Calculated properties

formula  space group  system  theory  result
ordered W0.75Mo0.25S2  P-6m2  neutral Mo self-interstitial (Mo_i), 48-atom cell, chemical potentials of the pure elements  PBE+D3(BJ)  defect formation enthalpy ΔHf 2.89 eV
GaAlN2  -  (11-20) film, about 8 Å thick, with Sc for the outermost Ga  RPBE  VBM depth below vacuum 4.24 eV